Calculations on ZrLaO2N in No. 62 with DFT-r2SCAN yield a ΔE(VB1–VB2) of 0.00 eV.

With DFT-r2SCAN, we obtain for HfBi2SrO6 in No. 146 an electron effective mass in the ab plane of 1.2 m_0 and an electron effective mass along [001] of 0.74 m_0.

Calculations on Lu4Sr3O9 in No. 146 with DFT-r2SCAN yield a Lu 5d electron count per atom (filled states) of 1.3, a centre of gravity of the occupied Lu 5d states with respect to the top of the valence band of -2.37 eV, a Lu 4f electron count per atom (filled states) of 14, a centre of gravity of the occupied Lu 4f states with respect to the top of the valence band of -1.56 eV, an O 2p electron count per atom (filled states) of 5.1 and a centre of gravity of the occupied O 2p states with respect to the top of the valence band of -1.79 eV.

With DFT-r2SCAN, we obtain for Cu2Bi5O12 in No. 12 a theoretical band gap E_g of 0.00 eV.